Hf$_{2}$Ag$_{3}$LiBa$_{4}$S$_{10}$ [P1, #1] | hybrid DFT (HSE06) (remark: doubtful: it includes the strain energy of another functional's geometry) | enthalpy of mixing ΔH$_{mix}$ from the C2/m end members Ba$_{2}$Li$_{2}$HfS$_{5}$ and Ba$_{2}$Ag$_{2}$HfS$_{5}$: -1.241 meV per atom